Calculated properties

Calculations on a (001)-oriented surface of Ta2NbRu3 in Pmma with DFT-r2SCAN yield an E_surf of 2.30 J m-2.
With a model fitted to full electron-phonon transport (PBEsol, on bands fitted to HSE06's, with spin-orbit coupling), we obtain for WMoSe2S2 in P-6m2 (carriers: electrons) a maximum n-type power factor (direction-averaged, from a model fitted to full matrix elements) of 43 μW/(cm K²).
With DFT-r2SCAN, we obtain for CoAl5Te3O18 in P42nm a formation energy from the elements of -2.18 eV/atom.
With DFT-r2SCAN, we obtain for a (331)-oriented surface of MgAgAs-type LuPtSb (remark: may be polar) an E_surf of 1.44 J m-2.
With DFT-HSE06, we obtain for BaCa6Mg3Sn2Si6O24 in P-3 a calculated VBM–CBM gap of 5.40 eV.
With DFT-r2SCAN, we obtain for Po2Te in P-3m1 a theoretical density of 8.48 g/cc, an E_compound − E_competing phases of 30 meV per atom, a cohesive energy of 2.19 eV/atom and a DOS at EF of 0.43 per eV per atom.
Calculations on CsRbIr2Ta2O12 in Imm2 with DFT-r2SCAN yield a largest site-resolved magnetic moment of 1.01 Bohr magnetons, a volume magnetization μ0M of 0.00 T and a ferromagnetic stabilization energy relative to the lowest competing magnetic order of -14 meV per magnetic atom.
With Boltzmann equation in PET-MAD, on a structure that the potential relaxed and DFT didn't, we obtain for In6MoO12 in R-3 (temperature: 300) a relative weight of the Wigner coherence term in κ_lat at 300 K (BTE with an ML interatomic potential) of 41.00 %, a four-phonon scattering fraction for heat-carrying phonons at 300 K (BTE, MLIP) of 8.0 %, a κ-weighted median phonon MFP (MLIP, BTE, 300 K) of 6.6 nm, a κ_lat (a axis, 300 K, MLIP-BTE) of 1.65 W/m-K, a κ_lat along the b axis at 300 K from the phonon Boltzmann equation with a machine-learned potential of 1.65 W/m-K and a lattice thermal conductivity along [001] at 300 K obtained by solving the BTE with MLIP force constants of 2.37 W/m-K.
Calculations on YTiRuO6 in P312 with DFT-r2SCAN yield a bulk modulus B0 of 168 GPa.
Calculations on KTl3Cu4O4 in Cm with r2SCAN+U yield a bulk modulus B0 of 28 GPa.
With DFT-r2SCAN, we obtain for CuAg2Zn3 in P-3m1 an RMS Fermi velocity vF,rms of 13.51 10⁵ m/s.
With r2SCAN+U, we obtain for Er2VO5 in Pnma a G of 76 GPa and a tensile modulus of 195 GPa.